RhAl [Pm-3m], interstitial P, under 1 bar of P2, if no compound forms | r²SCAN (remark: not checked against measurements; the small cell strains the interstitial, raising its energy) | log₁₀ solubility of P (P/host atomic ratio) at 100 °C -71.1 | log₁₀ solubility of P (P/host atomic ratio) at 400 °C -41.3 | log₁₀ solubility of P (P/host atomic ratio) at 800 °C -27.4
TaC (tantalum(IV) carbide) [Fm-3m], interstitial phosphorus (P_i), P kicks out one C and occupies its site, PH3 and H2 partial pressures of 1 bar each, neglecting compound formation | r²SCAN+rVV10 on rescaled r²SCAN geometries (remark: not checked against measurements; the small cell strains the interstitial, raising its energy) | log₁₀ solubility of P (P/host atomic ratio) at 100 °C -92.7 | log₁₀ solubility of P (P/host atomic ratio) at 400 °C -50.7 | log₁₀ solubility of P (P/host atomic ratio) at 800 °C -31.1
TiAl3 (titanium trialuminide) [I4/mmm], interstitial phosphorus (P_i), p(P2) = 1 bar, compound formation neglected | r²SCAN+rVV10 on rescaled r²SCAN geometries (remark: not checked against measurements) | log₁₀ solubility of P (P/host atomic ratio) at 100 °C -9.3 | log₁₀ solubility of P (P/host atomic ratio) at 400 °C -7.4 | log₁₀ solubility of P (P/host atomic ratio) at 800 °C -6.4
CoSi (cobalt monosilicide) [P2_13], interstitial phosphorus (P_i), P on the Si site with the host atom pushed off it, p(P2) = 1 bar, assuming no compound formation | r²SCAN (remark: not checked against measurements) | log₁₀ solubility of P (P/host atomic ratio) at 100 °C -72.1 | log₁₀ solubility of P (P/host atomic ratio) at 400 °C -42.0 | log₁₀ solubility of P (P/host atomic ratio) at 800 °C -28.0
TaN (tantalum(III) nitride) [P-62m], interstitial phosphorus (P_i), P kicks out one N and occupies its site, PH3 and H2 partial pressures of 1 bar each, neglecting compound formation | r²SCAN+rVV10 on rescaled r²SCAN geometries (remark: not checked against measurements; the small cell strains the interstitial, raising its energy) | log₁₀ solubility of P (P/host atomic ratio) at 100 °C -62.0 | log₁₀ solubility of P (P/host atomic ratio) at 400 °C -34.1 | log₁₀ solubility of P (P/host atomic ratio) at 800 °C -21.0
Ta [Im-3m], interstitial P, under 1 bar each of PH3 and H2, if no compound forms | r²SCAN (remark: not checked against measurements; beyond the dilute limit, so only a formal value) | log₁₀ solubility of P (P/host atomic ratio) at 100 °C -0.1 | log₁₀ solubility of P (P/host atomic ratio) at 400 °C 0.4 | log₁₀ solubility of P (P/host atomic ratio) at 800 °C 0.7
Pt (platinum) [Fm-3m], interstitial phosphorus (P_i), p(P2) = 1 bar, compound formation neglected | PBEsol on rescaled r²SCAN geometries (remark: not checked against measurements; run without spin, though r2SCAN would give the crystal moments) | log₁₀ solubility of P (P/host atomic ratio) at 400 °C -3.3 | log₁₀ solubility of P (P/host atomic ratio) at 800 °C -3.9